{"compound": "InGaZnO₄ in a low-density amorphous state at 5.53 g/cm³", "system": "O atom (of a hydroxyl; neighbours Ga at 1.91 Å (which has 4 O), Zn at 2.01 Å (4 O), In at 2.41 Å (6 O); H at 0.996 Å; 1.0 Å from the defect) at interstitial H (charge +1; as a hydroxyl; nearest metals Zn at 2.4 Å, Ga at 2.5 Å, Ga at 2.5 Å, In at 2.6 Å and In at 3.0 Å)", "method": "r2SCAN ΔSCF", "remark": "a learned potential made the glass; without the cell's charged background, about 0.2 eV higher per unit of positive charge", "E_B(O 1s) − ⟨E_B(O 1s, defect-free film)⟩ [eV]": 1.85}
{"compound": "bare Pt(111) surface", "system": "Ru atom (in C9H9O3Ru; bonded to 7 C, and to Pt of the surface) of the adsorbed product of the step Ru(dmbd)(CO)3 → C9H9O3Ru* + H* (Ru(dmbd)(CO)3 dissociates at a C-H bond of one of the diene's methyls; dmbd = 2,3-dimethylbutadiene), coverage 0.94 per nm²", "method": "r2SCAN+rVV10", "remark": "the program warned about the relaxation's electronic state; the product may have lower forms", "min. Ru-C bond distance [Å]": 1.87, "Ru-C bond length (max) [Å]": 2.45, "adsorbate–surface Ru–Pt bond length [Å]": 2.84, "z coordinate relative to the highest non-hydrogen atom of the slab without adsorbate [Å]": 2.5}